Calculated properties

* NaLi₂AgI₄ [#121], -4.5% strain applied along the [110] axis: TPSSh computed band-gap energy 4.0 eV
* VRh [#65], -0.8% strain applied along the [001] axis: r²SCAN (remark: without LO-TO splitting) ω_max(Γ) 323 cm^-1
* Sn₂Pb₉Si [#156]: GGA-PBEsol density of states N(E) averaged over approximately E_F ± 0.4 eV 0.256 states/eV per atom, Hill shear modulus 11.49 GPa, VRH-averaged elastic modulus E 30.91 GPa, elastic stiffness constant C11 50.36 GPa, elastic stiffness constant C12 29.03 GPa, elastic stiffness constant C13 20.94 GPa
* CuInSe2 [R3m]: LDA wavenumber of the lowest-lying optical phonon at the Brillouin zone centre (negative if imaginary) 35.49 cm^-1
* Li2MgGeSe3S [P1]: GGA-PBEsol computed band-gap energy 2.1 eV
* TiSn2Se6 [C2/m]: r2SCAN+rVV10 wavenumber of the lowest-lying optical phonon at the Brillouin zone centre (negative if imaginary) -109.4 cm^-1
* La₂PtGa [#38]: r²SCAN V/N 27 Å³ per atom
* Hf₂RhAu [#123], with the lattice vectors of Hf₂RhZn: HSE06 computed band-gap energy 0.0 eV
* WMoRuNi [Pmmm]: GGA-PBEsol computed band-gap energy 0.0 eV
* TaNb₃BC₃ [#8]: SCAN density of states N(E) averaged over approximately E_F ± 0.4 eV 0.322 states/eV per atom
* Hf₄AuGeC₂ [#187]: PET-OMAD-S (machine-learned potential) V/N 16 Å³ per atom
* TaNi5 [F-43m], -1.2% uniaxial strain along [111]: GGA-PBEsol V/N 11 Å³ per atom
* AcScTeO₆ [#149]: r²SCAN static ε_r 13
* Hf2Mn3Fe [R-3m], +2% uniaxial strain along [0001], other dimensions held: r²SCAN density of states N(E) averaged over approximately E_F ± 0.2 eV 0.723 states/eV per atom, spin polarization near E_F 50.75 %, largest atomic spin magnetic moment 2.027 μ_B
* CsNaLiTaS4 [I-4], at 1 GPa: GGA-PBEsol wavenumber of the lowest-lying optical phonon at the Brillouin zone centre (negative if imaginary) 51.89 cm^-1, direction-averaged optical dielectric constant 4.362, long-wavelength refractive index n_∞ averaged over polarisation directions 2.089, n_e − n_o 0.048
* Cs₄Mg₂Zn₂As₃P [#42]: r²SCAN polycrystalline transverse sound velocity 1.881 km/s, Debye characteristic temperature from elastic data 200.1 K